Within MACE-MPA-0 (machine-learned potential), orthorhombic O₆Si₂Ti [C222] (ordered C222 structure with 33% unlike-atom pairs) is found to have a total energy with respect to the C222 configuration with 67% unlike-atom pairs of 13.09 meV atom⁻¹.